According to TM, the (11-20) surface of Mg2InN (space group R-3m) (4.8 Å film) has a density of states within about 0.2 eV of the Fermi energy of 0.339 states/eV per atom.
According to DFT-LDA, GaCu<sub>2</sub>Zr(110) surface (space group Fm-3m) (8.7 Å film) has a density of states within about 0.2 eV of the Fermi energy of 0.458 states/eV per atom.